DFT results

HSE06 predicts that a (11-20) slab of CuAl4 intermetallic (R-3m) (11.2 Å film) (remark: doubtful: it includes the strain energy of another functional's geometry) has a surface energy of 1.04 J/m².
PBEsol gives HfFePtAl intermetallic (F-43m) a density of states within about 0.4 eV of the Fermi level of 0.512 states/eV per atom, a spin polarisation near the Fermi level of 40.37 % and a largest spin moment on one atom of 1.077 μB.
PBEsol gives Au7Ag2In2 intermetallic (C2/m) a density of states within about 0.4 eV of the Fermi level of 0.315 states/eV per atom.
optPBE-vdW gives a (010) slab of CoGa2 intermetallic (Fddd) (8.7 Å film) a work function of 4.70 eV.
PBEsol gives a neutral Vac_Ru center (next to 2 Al, 3 Ni, 3 Ru and 6 Ti) in Ti2Ru2NiAl intermetallic (P3m1) (36-atom cell) a density of states within about 0.4 eV of the Fermi level of 0.726 states/eV per atom.
optB88-vdW predicts that a (110) slab of ordered Ba0.75Ca0.25 (P4/mmm) (13.5 Å film) has a computed band gap of 0.00 eV.
BLYP predicts that a (111) slab of nickel arsenide Ni2As (Fm-3m) (12.5 Å film) (remark: doubtful: it includes the strain energy of another functional's geometry) has a surface energy of 0.68 J/m².
vdW-DF2 predicts that a (11-20) slab of Cd2ZnS2Te (P3m1) (4.1 Å film) has an ionization potential of 6.08 eV.
SevenNet-0 (machine-learned potential) predicts that Y2Sc4Ge3O2 (I4/mmm) has a shear modulus (Hill average) of 30.60 GPa, a Young's modulus (Hill average) of 81.61 GPa, an elastic constant C11 of 129.5 GPa, an elastic constant C12 of 81.97 GPa, an elastic constant C13 of 53.77 GPa and an elastic constant C33 of 108.7 GPa.
LDA predicts that Pt7Cu intermetallic (Fm-3m) has a density of states within about 0.4 eV of the Fermi level of 1.187 states/eV per atom.
PBEsol predicts that a slab model of the (110) surface of Pt4Pd5Zn4 intermetallic (about 14 Å thick (on the ordered crystal's own axes), with Au for the outermost Pt) has a mean distance to the nearest neighbour of 2.601 Å, a height between the outermost atoms of 13.10 Å and a distance from a replaced site to the nearest atom of the rest of the film of 2.629 Å.
MACE-MPA-0 (machine-learned potential) gives a (11-20) slab of PtAuAg2 intermetallic (P-6m2) (7.0 Å film) a surface energy of 1.09 J/m².
OFR2 gives Y4IrSi7 (Cmmm) (close pair) (remark: doubtful: it includes the strain energy of another functional's geometry) an interaction energy of the pair (negative for attraction) of 2.889 eV.
PBEsol gives a neutral Vac_La center in lanthanum ruthenium platinum arsenide La2RuPt3As4 (P-4m2) (30-atom cell, from the pure elements) a defect formation energy of 4.41 eV.
TASK gives a freestanding sheet of ordered In0.75Ga0.25Se (Cm) (2 layers) a hole mass (harmonic mean over directions) of 5.612 m_e.
AM05 predicts that pašavaite (Pd3Pb2Te2) has a density of states within about 0.4 eV of the Fermi level of 0.334 states/eV per atom.
HSE06 predicts that F substituting for O (site 2 of 2) in a sheet of CoSb2O3Br2 (1 in 12) (remark: not the ground state) has an electron affinity of 3.63 eV.
r2SCAN+D3(BJ)+SOC predicts that a neutral Nb_Ru center in NbRuIr2 intermetallic (P4/mmm) (32-atom cell) has a density of states within about 0.4 eV of the Fermi level of 0.656 states/eV per atom.
GAM gives a neutral Ga_Ge center (site 5 of 5) in titanium gallium germanide Ti4GaGe7 (C2) (48-atom cell, from the pure elements) (remark: doubtful: it includes the strain energy of another functional's geometry) a defect formation energy of -0.20 eV.
PET-OMAD-S (machine-learned potential) predicts that a neutral Pt vacancy (site 3 of 3) in La2Pt4ZnGa3 (P-4m2) (30-atom cell, from the pure elements) has a defect formation energy of 1.96 eV.
HSE06 predicts that a Cu_Cd center (site 3 of 6) in Cd6ZnSTe6 (P1) (1 in 12) has a computed widest gap near the Fermi level of 1.273 eV and a computed gap between filled and empty levels of 0.000 eV.
r2SCAN predicts that an I_Te center in copper cadmium tin telluride Cu2CdSnTe4 (I-42m) (1 in 16) has a lattice constant a of 6.272 Å, a lattice constant c of 12.47 Å, a mean distance from the doped site to its 4 nearest neighbours of 2.912 Å and a change in volume per atom of 1.382 %.
PBEsol gives a slab model of the (001) surface of PdAu2Cu2Zn2 intermetallic (about 12 Å thick (on the ordered crystal's own axes)) a work function of 4.68 eV.
r2SCAN gives the zirconium tantalum aluminum carbide ZrTaAlC (P63mc) a density of states within about 0.4 eV of the Fermi level of 0.312 states/eV per atom.
r2SCAN+SOC gives a Cl_S center (site 1 of 3) in palladium niobium sulfide PdNb2S6 (C2/m) (5.56% Cl) a density of states within about 0.4 eV of the Fermi level of 0.173 states/eV per atom.
r2SCAN gives a H_O center (site 2 of 3) in n = 2 Ruddlesden–Popper Sr3Ti2O7 (1 in 14) a lattice constant a of 3.926 Å, a lattice constant c of 20.43 Å, a mean distance from the doped site to its nearest neighbour of 2.232 Å and a change in volume per atom of 1.156 %.
PBEsol gives a (101) slab of niobium nickel phosphide Nb4NiP (P4/mcc) (5.8 Å film) a density of states within about 0.2 eV of the Fermi level of 1.191 states/eV per atom.
MACE-MPA-0 (machine-learned potential) gives Ti5Ni3 intermetallic (Im-3m) a bulk modulus of 134 GPa.
r2SCAN predicts that an Ag_Rh center in Rh3Pt intermetallic (Pm-3m) (1 in 24) has a substitution energy of 0.79 eV.
PBEsol predicts that Rb5CuSb2 (R-3m) (remark: doubtful) has a mean electronic relative permittivity of 6.834 and a long-wavelength refractive index (mean over directions) of 2.614.
PBEsol gives the lanthanum platinum germanide LaPt2Ge (Pnma) a density of states within about 0.4 eV of the Fermi level of 0.379 states/eV per atom.
vdW-DF3-opt2 gives the (010) surface of Ca3Ir2Ge4 (C2/m) (6.4 Å film) a work function of 4.04 eV.